r2SCAN+rVV10 predicts that cesium europium bromide (Pnma) has a gravimetric heat capacity at constant volume (298 K) of 0.234 J/g·K.